Simulation summary

crystal  space group  system  theory  remark  result
Zn-Ge co-doped wurtzite AlN with 8.33% Zn and 8.33% Ge on the cation sites  -  zero pressure, one Al40Zn4Ge4N48 SQS  PBEsol  not checked against measurements  lattice constant a 3.125 Å; lattice constant c 5.025 Å
ZnO(10-10) (wurtzite, P6_3mc, bare surface)  -  reaction ZnCl2* + PEt3(g) → ZnCl2(PEt3)* at a top Zn atom (originally bonded to 3 O), surface unit cell of 1.34 nm²  RPBE//r²SCAN+rVV10  not checked against measurements; a state may be metastable  reaction energy ΔE for taking up the ligand -0.43 eV
stack of monoclinic HfO2(001) between TaN(001) electrodes  -  interface (1)  r2SCAN  one small model of the interface; the same calculation in HSE06 failed its lab check  metal/oxide electron barrier height 0.65 eV
α-Ga2O3  -  phosphorus replacing gallium, q = +2, defect density 1×10²⁰ cm⁻³, without phonon-carrier scattering, orientational average  HSE06 (partly with r²SCAN force constants) + T-matrix and Boltzmann transport  the same calculation in r2SCAN missed its lab check on dopants that give free carriers; the defect's scattering is probably a little low  lattice contribution to the thermal conductivity at 200 K 21.6 W/m-K; lattice contribution to the thermal conductivity at 400 K 9.91 W/m-K; lattice contribution to the thermal conductivity at 600 K 6.64 W/m-K
MnP-type RhSi 61° (-7 -1 2)/(-5 3 2) asymmetric GB  -  -  r2SCAN  a lower structure may exist  maximum interstitial hole radius, hole centre to nearest atom centre 2.20 Å
InGaZnO4  No. 10  hafnium–oxygen complex (Hf_In–O_i), Ga and Zn ordered in rows, charge +2, spin 1/2, on the In site with 6 O at a mean 2.19 Å, about Cs symmetry, nucleus: Hf with 7 O at 2.04 to 2.30 Å, part of the defect, 2.3 Å from the atom with the most spin  PBEsol on HSE06 geometries  -  net unpaired spin inside the atomic Voronoi polyhedron -0.005 electrons
short-circuited TiN(111)/wz-Al0.67Sc0.33N(0001)/TiN(111) heterostructure with each electrode terminated by its Ti plane  -  8 cation planes thick, ordered alloy with zigzag chains of the rarer cation, at +1% biaxial strain, rock-salt TiN strained to fit the film, abrupt single-domain model  r²SCAN+rVV10  not checked against measurements  out-of-plane polarization at the film center normalized to the bulk value 108 %
MoP  No. 187  free-standing (10-10) slab, 1.68 nm thick,, 12-atomic-layer slab, asymmetrically terminated, topmost layer P  r2SCAN  -  g(EF), electronic density of states per atom at the Fermi level 0.489 states/(eV atom)
zinc-blende GaAs  No. 216  manganese replacing gallium, N↑ − N↓ equivalent to 4 μB at q = 0 and 5 μB at q = -1  HSE06  depends on the cell's size; such barriers missed their lab check, and real ones can be far lower  nonradiative hole capture barrier in the Marcus approximation, charge state -1 before capture 0.04 eV
4H-SiC  -  oxygen interstitial, global-minimum configuration found for each charge state  r2SCAN  not checked against measurements  (1+/0) level relative to the valence band maximum 0.12 eV; pressure derivative of the (+1/0) level position above the valence-band maximum -1 meV/GPa; ∂(E_CBM − ε(+1/0))/∂P 3 meV/GPa
Zn-Hf co-doped wurtzite AlN with 8.33% Zn and 8.33% Hf on the cation sites  -  (0001) film, 0% epitaxial strain, one Al40Zn4Hf4N48 SQS supercell  r²SCAN+rVV10  -  cell volume per cation 21.67 Å^3; ratio of lattice constants c/a 1.584; mean internal coordinate u 0.3852; (σxx + σyy)/2 with z along the plane normal, tensile positive 0.0 GPa
GeF3(OH)3²⁻ (aq)  -  singlet octahedral complex  ωB97M-V/SMD//B3LYP-D4 with 12 explicit outer waters  -  sum of IAO charges on the outer-shell water molecules -0.47 e
Ge-I  -  substitutional selenium atom, N↑ − N↓ equivalent to 0 μB at q = +2 and 1 μB at q = +1  HISS  such values missed their lab check  vertical photoluminescence energy for electron capture at charge +2 0.53 eV; Franck-Condon photoionization energy for electron release from charge +1 0.58 eV; vertical transition energy for radiative hole capture, initial charge state +1 0.48 eV; Franck-Condon photoionization energy for hole release from charge +2 0.54 eV
the reaction C2H2* → 2 CH* on Hf/N-terminated HfN(100)  -  -  r²SCAN+rVV10//rev-vdW-DF2  not checked against measurements; the program warned about an electronic state  surface reaction energy ΔE, each adsorbate in its own cell 1.52 eV
hydrogen-terminated silicon (110) surface with one H atom on each topmost Si  -  reaction SnCl4 → SnCl3* + Cl* (opening one of the surface's Si-Si bonds), 1.25 nm² surface unit cell  HSE06-D3(BJ)//r²SCAN+rVV10  r2SCAN+rVV10 missed its lab check on barriers; a lower path may exist  reaction barrier from the adsorbed state 2.20 eV; apparent barrier (transition state vs. separated reactants) 1.72 eV
hcp Co  P63/mmc  Ru on Co's site next to a vacancy of Co, in the lowest form on its migration path  RPBE  a rival form or path lies close; this method missed its lab check  minimum principal component of the elastic dipole tensor (positive = expansive) 0.0 eV; intermediate principal elastic dipole component (sign convention: positive = expansive) 0.2 eV; elastic dipole tensor, max. principal value (> 0 for expansion) 2.7 eV